Computed values

CdHgZn2S4 in P3m1, 2 + 2 superlattice by Stillinger-Weber (force field) → mean atomic volume 22.2 Å3/atom
ZrSSe, sheet by PBE+D3(BJ) → length of lattice vector a 3.702 angstrom, mean distance to the closest neighbouring atom 2.604 angstrom, thickness between the outermost atoms 3.050 angstrom
Zr<sub>2</sub>HfTaGe<sub>4</sub> in Pmmm, No. 47, m/n superlattice, m = 1, n = 1 by DFT (PBE) → density of electronic states g(E) within roughly 0.4 eV on either side of the Fermi level 0.466 states/eV per atom
In2GaAlSb4 in Pm by DFT (PBE) → mean atomic volume 33.2 Å3/atom